{"formula": "CH₃CH₂C(O)CCCHCHC(ads) → CH₃CH₂C(C)O(ads) + CCHCHC(ads) on Mo(321)", "xc": "harmonic transition-state theory on rev-vdW-DF2", "remark": "this method missed its lab check on barriers", "log10 of the forward rate constant in s⁻¹ (200 °C)": 3.9, "log10 of the forward rate constant in s⁻¹ (300 °C)": 5.5, "log10 of the forward rate constant in s⁻¹ (400 °C)": 6.6, "log10 of the backward rate constant in s⁻¹ (300 °C, per site at unit coverages)": 0.5}
{"formula": "amorphous SiO₂ surface with an OH density of 4.1 nm⁻²", "case": "reaction O-H* + Ru(tmm)(CO)3 → O-Ru(CO)3(tmm·H)* (Ru(tmm)(CO)3 = tricarbonyl(trimethylenemethane)ruthenium) at a full inhibitor layer of pivalic acid (bound by tBuCOOH + OH* → C5H9O2* + H2O; 2.8 per nm²), less one molecule per cell,, 1.45 nm² periodic slab model", "xc": "optB88-vdW//r²SCAN+rVV10", "remark": "not checked against measurements; one patch of a glass that a learned potential made; the slab has a lower form", "reaction energy (from the separated reactants to the adsorbed products) [eV]": -0.73}
{"formula": "aqueous cleavage of the Si-Cl bond of Si(OSiH3)2(OH)-Cl (a cluster model of SiO2 with leftover Cl) by water (helped by HF)", "case": "with 3 extra explicit water molecules and 1 M etchant, via an associative route", "xc": "ωB97M-V/C-PCM//B3LYP-D4", "remark": "this method missed its lab check; the change with temperature is unreliable", "log10 of the Eyring rate per bond in s⁻¹ (80 °C, 1 mol/L of etchant)": 3.0}
{"formula": "adlayer of iPr-amd on Al/Co-terminated CoAl(110)", "case": "1.6 nm² cell, iPr-amd: N,N'-diisopropylacetamidinate", "xc": "rev-vdW-DF2", "remark": "the program warned about an electronic state", "work function (0.6 per nm²) [eV]": 4.17, "mean Bader charge per adsorbate (0.6 per nm²) [e]": -1.27}
{"formula": "the reaction CH3N(CH2)CHC(CH2)O* → CH3NCHC(CH2)O* + CH2* on Ni-terminated δ-Ni2Si(100) (axes b < a < c)", "xc": "harmonic transition-state theory on r²SCAN+rVV10//rev-vdW-DF2", "remark": "the same calculation in rev-vdW-DF2 missed its lab check on barriers", "log10 of the forward rate constant in s⁻¹ (200 °C)": 2.0, "log10 of the forward rate constant in s⁻¹ (300 °C)": 4.0, "log10 of the forward rate constant in s⁻¹ (400 °C)": 5.4, "log10 of the backward rate constant in s⁻¹ (300 °C, per site at unit coverages)": 0.8}
{"formula": "CH₂NH/IrSi(011), Si-terminated, axes b < a < c", "xc": "detailed balance with unit sticking on rev-vdW-DF2", "remark": "this method missed its lab check on binding energies", "log10 of the desorption rate constant in s⁻¹ (200 °C)": 0.9, "log10 of the desorption rate constant in s⁻¹ (300 °C)": 3.8, "log10 of the desorption rate constant in s⁻¹ (400 °C)": 5.9}
{"formula": "amorphous InGaZnO4 (cooled at 270 K/ps)", "case": "O atom (bonded to 1 Ga and 3 Zn; 3.44 Å from the defect) at interstitial H (charge +1; as a hydroxyl; nearest metals Zn at 2.2 Å, Ga at 2.4 Å, Zn at 2.6 Å, Zn at 2.7 Å and In at 2.7 Å)", "xc": "r2SCAN meta-GGA", "remark": "such values missed their lab check; a learned potential made the glass", "quadrupole coupling C_Q of ¹⁷O [MHz]": -1.24, "field-gradient asymmetry η": 0.45}
{"formula": "an isolated pair of neutral Li and B atoms", "case": "lowest electronic state found, the interaction energy over the bare nuclei's repulsion", "xc": "scalar-relativistic r²SCAN", "remark": "not checked against measurements", "screening function (0.05 Å apart)": 0.763, "screening function (0.07 Å apart)": 0.692, "screening function (0.1 Å apart)": 0.608, "screening function (0.125 Å apart)": 0.552, "screening function (0.15 Å apart)": 0.504, "screening function (0.2 Å apart)": 0.423}
{"formula": "O vacancy close to the Si(001)/HfO₂ interface", "case": "1.0 Å into the amorphous HfO2 from interface 2, the lower (001) face of Si against HfO2, at a site bonded to 1 Hf + 1 Si, Fermi level at the VBM of Si, against O2 molecules", "xc": "HSE06 hybrid DFT", "remark": "one site in one model; not checked against measurements", "formation energy (charge +1) [eV]": 5.05, "formation energy (charge 0) [eV]": 5.09}
{"formula": "Ag", "case": "diffusion of the Zr_Ag-V_Ag complex, path: the lowest for long-range travel", "xc": "DFT (PBEsol)", "migration barrier [eV]": 0.74}
{"formula": "bare (110) face of tungsten", "case": "reaction C5HF6O2* + H2 → Hhfac + H* at a full inhibitor layer of hexafluoroacetylacetone (enol) (bound by Hhfac → C5HO2F6* + ½ H2; 2.0 per nm²), 1.48 nm² periodic slab model", "xc": "rev-vdW-DF2//r²SCAN+rVV10", "remark": "r2SCAN+rVV10 missed its lab check on layers' densities and losses", "transition-state energy (relative to the separated reactants) [eV]": 0.77, "largest barrier from a minimum on the path itself [eV]": 2.05, "reaction energy (from the separated reactants to the adsorbed products) [eV]": 0.32, "reaction energy (from the separated reactants to the separated products) [eV]": 3.14, "desorption energy of the gaseous product [eV]": 2.83}
{"formula": "wurtzite GaN with Ti on 18.8% of the cation sites and compensating vacancies on 6.25% of the cation sites", "case": "stress-free, one quasi-random Ga36Ti9N48 cell, uniform polarization reversal through the layered hexagonal structure", "xc": "r2SCAN meta-GGA", "remark": "not checked against measurements", "switching barrier [meV per formula unit]": 285.9, "energy of the reversed state relative to the start, with the dopants left in place [meV per formula unit]": 26.5, "spontaneous polarization (half the charge switched along c) [μC/cm²]": 130.1}
{"formula": "PF3 adsorbed on Ru(0001) precovered with 5.9 P per nm²", "case": "1.02 nm² cell", "xc": "rev-vdW-DF2", "remark": "this method missed its lab check on clean surfaces; the surface itself rearranges; an adsorbed state may be short-lived", "adsorption energy (negative if bound) [eV]": -1.44, "change in adsorption energy from the clean surface (positive if weaker) [eV]": 0.37}
{"formula": "missing O atom with 2 H atoms added, near the boundary of amorphous Al₂O₃ on amorphous InGaZn₄O₇", "case": "d_int = 0.1 Å (in a-Al₂O₃, from interface #1)", "xc": "HSE06 hybrid DFT", "remark": "one site in one model; a nearby site is lower; a lower state of another sort isn't counted; a lower structure may be missing; the passivant doesn't stay bonded at the defect; not checked against measurements", "binding energy (positive if bound) relative to 2 separate atoms of interstitial H 4.5 Å into the amorphous Al2O3 (Fermi level at the VBM of amorphous InGaZn4O7) [eV]": -1.88, "binding energy (positive if bound) relative to 2 separate atoms of interstitial H 4.5 Å into the amorphous Al2O3 (Fermi level at mid-gap of amorphous InGaZn4O7) [eV]": -1.88}
{"formula": "gas-phase dissociative electron attachment e⁻ + Hf(OiPr)3 → Hf(OiPr)2⁻ + OiPr", "xc": "PBE0-D3(BJ)//ωB97X-D3(BJ)", "remark": "not checked against measurements", "thermochemical threshold energy at 0 K [eV]": 4.69}
{"formula": "Si(100)-(2×1), with one NH2 and one H on each dimer, and every NH2 on the same side of the row", "case": "band of the bend of SiH bonded to three Si (4 modes per cell) at the reacting site before the step N-H* + MoO2Cl2 → N-MoO2Cl* + HCl, 1.2 nm² cell", "xc": "DFT (PBEsol)", "harmonic wavenumber (intensity-weighted mean) [cm-1]": 582}
{"formula": "amorphous Ta₂O₅ surface with an OH density of 4.7 nm⁻²", "case": "bis(ethylcyclopentadienyl)ruthenium adsorbed on a full inhibitor layer of aniline (bound by aniline + OH* → C6H6N* + H2O; 3.9 per nm²), 1.27 nm² periodic slab model", "xc": "HSE06-D3(BJ)//r²SCAN+rVV10", "remark": "not checked against measurements; one patch of a glass that a learned potential made; the slab has a lower form", "molecular adsorption energy (negative if bound) [eV]": -0.80}
{"formula": "gaseous Ti(NH2)⁺", "case": "triplet, cation of: amidotitanium", "xc": "r²SCAN-D4//ωB97X-D3(BJ)", "remark": "the singlet is spin-contaminated, so the true gap is probably about twice this", "electronic energy of the singlet relative to the triplet [eV]": 0.45}
{"formula": "monoclinic ZrO₂", "case": "zirconium–oxygen divacancy, charge -1, spin 1/2, on the O site with 3 Zr at a mean 2.09 Å, about C1 symmetry, nucleus: O with 2 Zr at 2.15 to 2.22 Å, with the most spin", "xc": "DD-PBE0 on HSE06 geometries", "remark": "this charge is never the stable one", "isotropic ¹⁷O hyperfine coupling a [MHz]": -39.7, "axial ¹⁷O hyperfine coupling b (A∥ = a + 2b) [MHz]": -128, "quadrupole coupling eQVzz/h of ¹⁷O [MHz]": -15.2, "net spin on the atom (in its Voronoi cell) [electrons]": 0.882}
{"formula": "NH₂/H-terminated AlN(101̄0) (one NH₂ on each surface Al, one H on each surface N)", "case": "band of the bend of NH bonded to three Al (the highest in wavenumber of 4 such; one mode per cell) at the reacting site after the step N-H* + SiMe3(NMe2) → N-SiMe3* + HNMe2, slab model with a cell area of 0.9 nm²", "xc": "r²SCAN+rVV10", "remark": "the product may have lower forms", "harmonic wavenumber [cm-1]": 1040, "harmonic wavenumber with D in place of H [cm-1]": 793}
{"formula": "amorphous InGaZnO_x (In/Ga/Zn molar ratio 3/1/1)", "case": "O atom (bonded to 1 In and 2 Ga; 3.14 Å from the defect) at interstitial H (charge -1; as H on metal; nearest metals In at 1.9 Å, In at 1.9 Å, Ga at 2.7 Å, Zn at 3.0 Å and Zn at 3.0 Å)", "xc": "r2SCAN meta-GGA", "remark": "such values missed their lab check; a learned potential made the glass; usually not the lowest form at this charge; includes a lasting rearrangement of the glass", "quadrupole coupling C_Q of ¹⁷O [MHz]": 3.69, "field-gradient asymmetry η": 0.74}
{"formula": "the second intermediate in the aqueous cleavage of the Si-H bond of Si(SiH3)(SnH3)(OH)-H (a cluster model of SiGeSn) by OH⁻", "case": "3 further explicit waters, etchant at 1 mol/L, associative path; at this point: with the bond broken and a new group on the center", "xc": "ωB97M-V/SMD//B3LYP-D4", "intrinsic atomic orbital charge on the central Si [e]": 1.03, "intrinsic atomic orbital charge on the leaving H [e]": -0.50}
{"formula": "a-Al₂O₃/β-Ga₂O₃(2̄01)", "case": "O atom (bonded to 4 Al at 1.92 to 1.98 Å; 3.5 Å into the amorphous Al2O3 from the interface) in a stack", "xc": "HSE06 ΔSCF", "remark": "atoms' shifts narrowly missed their lab check; one small model of the interface; the glass has partly ordered; includes this model's interface dipole", "core-level O 1s binding-energy shift (relative to the mean line inside the β-Ga2O3) [eV]": -0.53}
{"formula": "B-doped silica glass with B/Si = 4/15 (simulated as Si₃₀B₈O₇₂)", "case": "reaction Si-O + H2O → Si-OH + H-O of one molecule with one Si-O bond, at a typical Si–O–Si linkage of 140°, breaking bond 1.63 Å, target Si bonded to 4 O, leaving O to 2 Si", "xc": "r²SCAN+rVV10", "remark": "the glass is a bond-switching model", "zero-point correction to the energy of the molecule beside the bond before it reacts (relative to the free gas and the empty glass) [eV]": 0.06, "zero-point correction to the transition-state energy (relative to the free gas and the empty glass) [eV]": 0.01, "zero-point correction to the reaction energy (from the free gas and the empty glass) [eV]": 0.11}